{"compound": "wurtzite GaN", "space_group": "P63mc", "system": "Pd on Ga's site, charge +1, spin 1, about C3v symmetry, nucleus: Ga with 4 N at 1.93 to 1.98 Å, 3.18 Å from the atom with the most spin, mean of 3 alike", "method": "PBEsol on HSE06 geometries", "⁶⁹Ga quadrupolar coupling constant CQ [MHz]": 13.2, "net unpaired spin inside the atomic Voronoi polyhedron [electrons]": 0.001}